Calculated properties

* Fe2NiGaN (P4/mmm): r2SCAN meta-GGA g(E$_F$) 0.19 per eV per atom
* Ga4SnS7 (Pc): r2SCAN shifted to the HSE06 gap static refractive index n(0) 2.39, ε$_∞$ 5.71, refractive index at 589 nm 2.52, long-wavelength birefringence 0.059, birefringence at 589 nm 0.083, Abbe no. 15
* SrNiSn (C2/m): r2SCAN meta-GGA real part of the dielectric constant at a wavelength of 633 nm -1.6, imaginary permittivity ε″ at 633 nm 12
* AsCsNaTl (No. 44): r2SCAN+rVV10 shifted to the HSE06 gap static refractive index n(0) 3.19, ε$_∞$ 10.2, refractive index at 589 nm 2.91, long-wavelength birefringence 1.111, birefringence at 589 nm 1.020, lowest photon energy with direct absorption coefficient α$_{dir}$ ≥ 1 μm⁻¹ 0.61 eV